Calculated properties

At the r²SCAN level, the (101) surface of Zr$_{8}$Si (I4/mmm, tetragonal) (terminated by half a layer of Zr, with 3 Zr beneath) shows a work function of 3.68 eV.
At the r²SCAN level, the (100) surface of RuPS (P2$_{1}$/c, monoclinic) (S-terminated, with Ru beneath) shows a work function of 4.89 eV.
At the r²SCAN level, the (10-11) surface of Y$_{5}$Ge$_{3}$ (P6$_{3}$/mcm, hexagonal) (terminated by half a layer of Y, with Ge, Y, YGe, Y, Ge and 2 Y beneath) shows a work function of 3.09 eV.
At the r²SCAN level, the (021) surface of ScCoSi$_{2}$ (Cmcm, orthorhombic) (Sc-terminated, with Si beneath) shows a work function of 3.54 eV.
According to r²SCAN, the (101) surface of Hf$_{3}$NiSb$_{7}$ (Pnma, orthorhombic) (Sb-terminated, with Sb and Sb beneath) has a work function of 4.53 eV.
At the r²SCAN level, the (001) surface of Ca5Ga2N4 (Cmce) (ending in Ga over Ca) shows a work function of 3.73 eV.
At the r2SCAN+rVV10 level, the (110) surface of AsTe (Fm-3m) (ending in AsTe over AsTe) shows a work function of 4.50 eV.
According to r²SCAN, the (100) surface of La$_{3}$TlC (Pm-3m, cubic) (LaTl-terminated, with La$_{2}$C beneath) has a work function of 2.81 eV.
According to r2SCAN+rVV10, the (103) surface of Cu$_{2}$BeGeTe$_{4}$ (I-4, tetragonal) (Cu-terminated, with Te beneath) has a work function of 5.37 eV.
At the r²SCAN level, the (100) surface of La$_{6}$Ni$_{6}$P$_{17}$ (I-43m, cubic) (terminated by 4 P, with LaP$_{2}$ beneath) shows a work function of 4.69 eV.
According to r²SCAN, the (101) surface of SmAuAl (Pnma, orthorhombic) (Sm$_{2}$Au-terminated, with Al beneath) has a work function of 2.99 eV.
At the r²SCAN level, the (110) surface of NdRhSi2 (Cmcm) (ending in Nd over Si) shows a work function of 3.12 eV.
At the r²SCAN level, the (101) surface of Zr$_{3}$Te (I-4, tetragonal) (Te-terminated, with Zr beneath) shows a work function of 3.58 eV.
According to r²SCAN, the (001) surface of SrNb$_{4}$O$_{6}$ (P4/mmm, tetragonal) (terminated by 2 O, with Nb beneath) has a work function of 2.97 eV.
According to r²SCAN, the (0001) surface of Ta3SiC2 (P63/mmc) (ending in half a plane of Si over Ta) has a work function of 5.23 eV.
At the r²SCAN level, the (001) surface of D022 tantalum trialuminide (terminated by 2 Al, with TaAl beneath) shows a work function of 4.26 eV. Measurements on TaAl3 (phase not stated) find a work function of 3 eV (1500 K, approximate).
At the r²SCAN level, the (001) surface of CaRu2GeP (I4mm) (ending in half a plane of Ca over P) shows a work function of 1.51 eV.
At the r²SCAN level, the (111) surface of full-Heusler Ru$_{2}$MnSi (Si-terminated, with Ru beneath) shows a work function of 5.30 eV.
According to r²SCAN, the (10-11) surface of Nb$_{4}$VS$_{8}$ (P6$_{3}$/mmc, hexagonal) (terminated by 2 S, with V, 2 S, 2 S and 4 Nb beneath) has a work function of 5.59 eV.
At the r²SCAN level, the (111) surface of A15 trichromium silicide (Si-terminated, with 3 Cr beneath) shows a work function of 4.50 eV. Experiment gives Cr3Si (phase not stated) a work function of 3.23 eV (1400 K, thermionic emission).
At the r²SCAN level, the (111) surface of L21 Co$_{2}$ZrSn (terminated by half a layer of Zr, with Co beneath) shows a work function of 3.02 eV.
According to r²SCAN, the (101) surface of Mn$_{7}$Pd$_{9}$ (I4/mmm, tetragonal) (MnPd$_{3}$-terminated, with 2 Mn beneath) has a work function of 4.18 eV.
According to r²SCAN, the (100) surface of Co$_{3}$In$_{2}$O$_{8}$ (C2/m, monoclinic) (In-terminated, with 4 O beneath) has a work function of 5.02 eV.
According to r²SCAN, the (110) surface of La$_{2}$Rh$_{3}$Sn$_{5}$ (Ibam, orthorhombic) (Sn-terminated, with 2 Rh beneath) has a work function of 4.29 eV.